Calculated properties

When a (001)-cut slab of Ti2Co (about 10 Å thick ({100} on the underlying cubic axes), with V for the outermost Ti) is calculated with PBEsol+SOC, the electron work function is 3.77 eV.
When a neutral La-on-Ca antisite in Ca2LaTaO6 (R-3) (30-atom cell) is calculated with PBEsol (remark: doubtful: the moment doesn't fit the electron count, so bands are partly filled on this k-mesh), the total spin moment per cell is 0.668 Bohr magnetons and the maximum local spin moment is 0.146 Bohr magnetons.
When Ba2PtAl (No. 160) is calculated with PBEsol (remark: without LO-TO splitting), the ω_max(Γ) is 275 1/cm.
We ran LDA on a (110)-cut slab of MoNi2Zn (about 7 Å thick, with Cr for the outermost Mo) and found that its electron work function is 4.45 eV.
We ran r2SCAN+D3(BJ) on the Rb4Au2O (010) surface (No. 12) (8.7 Å film) and found that its CBM depth below vacuum is 1.31 eV.
When the (110) surface of NbPt2 (I4/mmm) (4.8 Å film) is calculated with HSE06, the electron work function is 4.74 eV.
We ran PBEsol on Au8Zn2Sn (C2/m) and found that its average volume per atom is 17.0 Å3/atom.
When the Ca3Mg2Al7 (100) surface (No. 12) (13.8 Å film) is calculated with LDA (remark: doubtful: it includes the strain energy of another functional's geometry), the surface energy per unit area is 0.96 J/m^2.